Formula & Space group & Case & Functional & Result & measured \\
\hline
rhombohedral NdAlO$_3$ & R-3c, rhombohedral & - & r2SCAN & formation energy -3.58 eV per atom & formation enthalpy -1794.1 kJ/mol, or -3.7189 eV/atom (perovskite, 298 K) \\
cubic Sc$_2$AuZn & Fm-3m, cubic & - & r2SCAN & formation energy -0.64 eV per atom & - \\
Rb2ThTi2O7 & I4/mmm & - & r2SCAN & net magnetic moment 0.00 μB per atom & - \\
rhombohedral CuAuO$_2$ & R-3m, rhombohedral & (01-12) face, slab: large & r2SCAN & adsorption energy of H2O by r2SCAN -0.64 eV; adsorption energy of NH3 by r2SCAN -0.95 eV; adsorption energy of H2O less that of NH3 by r2SCAN 0.31 eV & - \\
cubic ScHf$_3$C$_4$ & Pm-3m, cubic & - & r2SCAN & mean surface energy of the equilibrium shape 1.82 J/m²; share of the equilibrium shape on its main form of face 100 %; flatness of the equilibrium shape 1; elongation of the equilibrium shape 1; sphericity of the equilibrium shape 0.81; formation energy of a 5 nm particle -0.703 eV per atom & - \\
rhombohedral AlGeSe & R-3m, rhombohedral & - & an optimally tuned hybrid with spin-orbit coupling & calculated band gap 1.49 eV & - \\
orthorhombic LuY$_4$Co$_4$Al$_3$ & Cmcm, orthorhombic & (011) face & r2SCAN & surface energy 1.37 J/m² & - \\
Ba4BiSe3 & Pm-3m & - & r2SCAN+rVV10 & net magnetic moment 0.11 μB per atom & - \\
GaAlS3 & Pnma & - & HSE06 & calculated least direct gap 3.83 eV & - \\
tetragonal ordered HgSe$_{0.75}$S$_{0.25}$ & I-42m, tetragonal & - & r2SCAN+rVV10 & volume 28.1 Å³ per atom & - \\
tetragonal La$_2$CuN$_2$ & I4/mmm, tetragonal & - & r2SCAN & surface energy of the lowest termination of the easiest face 0.85 J/m²; work function of the lowest termination of the easiest face 1.99 eV & - \\
monoclinic HfTi$_5$N$_5$ & C2/m, monoclinic & (010) face & r2SCAN & work function 2.69 eV & - \\